Computed values

When a Zn atom (neighbours O at 1.93, 1.99 and 2.00 Å; H at 1.66 Å; nearest metal Zn at 2.58 Å; 1.66 Å from the defect) at an O vacancy holding one H (charge -1; as H on metal; the missing O was bonded to 1 In, 1 Ga and 1 Zn; nearest metals In at 1.7 Å, Ga at 1.8 Å, Zn at 2.1 Å, Zn at 2.8 Å and Ga at 3.1 Å) in amorphous InGaZnO4 (cooled at 3 K/ps) is calculated with r2SCAN (remark: not checked against measurements; a learned potential made the glass; metals trap two of the electrons, and in HSE06 such forms are almost never as stable as charge +1; without the cell's charged background, about 0.2 eV higher per unit of positive charge; with the core hole its sign may differ), the initial-state Zn 1s binding-energy shift (relative to its element's mean in the defect-free film) is 0.43 eV and the initial-state Zn 1s binding-energy shift (relative to the same atom without the defect) is 0.15 eV.